DFT results

r²SCAN+rVV10 run on tetragonal MoO2 (100)/cubic CdSe (110) interface (remark: this method failed a lab check: work of separation) finished: work of separation = 0.59 J/m²
r²SCAN+rVV10 run on tetragonal PdHg (101)/tetragonal SrZnF4 (101) interface (remark: this method failed a lab check: work of separation) finished: work of separation = 0.64 J/m²
r²SCAN+rVV10 run on P-4m2 Ga2AsP(100) [zincblende (110)] on Ia-3 La2O3(110) finished: work of separation = 1.55 J/m², shortest distance across = 1.88 Å, interface dipole = 3.07 eV
r²SCAN+rVV10 run on cubic YP (100)/cubic Nb (110) interface finished: work of separation = 2.57 J/m², shortest distance across = 2.54 Å, contact potential = -0.68 eV
r²SCAN+rVV10 run on hexagonal Hf5Al3N (10-10)/cubic NdS (100) interface finished: work of separation = 1.48 J/m², shortest distance across = 2.76 Å, contact potential = 2.26 eV
r²SCAN+rVV10 run on hexagonal YSi2 (10-10)/cubic NiO (100) interface (remark: this method failed a lab check: work of separation) finished: work of separation = 1.69 J/m²
r²SCAN+rVV10 run on cubic MgS (100)/tetragonal Ba2SnO4 (001) interface finished: work of separation = 0.51 J/m², shortest distance across = 1.97 Å, interface dipole = 1.67 eV
r²SCAN+rVV10 run on cubic CdS (110)/trigonal TiS2 (0001) interface finished: work of separation = 0.27 J/m², shortest distance across = 2.96 Å, interface dipole = -0.01 eV
r²SCAN+rVV10 run on P42/n Zr3Ge(110) on P63/mmc WS2(0001) (remark: this method failed a lab check: work of separation) finished: work of separation = 2.14 J/m²
r²SCAN+rVV10 run on Y(0001) on TiAl-ended Ti3AlC(001) (antiperovskite structure) finished: work of separation = 2.34 J/m², work of adhesion (at most twice the metal's surface energy) = 2.34 J/m², contact angle = 20 degrees, spacing = 2.58 Å
r²SCAN+rVV10 run on P-31c Ti3O(10-10) on R-3 ZnPdF6(01-12) (remark: this method failed a lab check: work of separation) finished: work of separation = 8.77 J/m²
r²SCAN+rVV10 run on hexagonal ZrTe (10-10)/orthorhombic Rh2S3 (100) interface (remark: this method failed a lab check: work of separation) finished: work of separation = 0.44 J/m²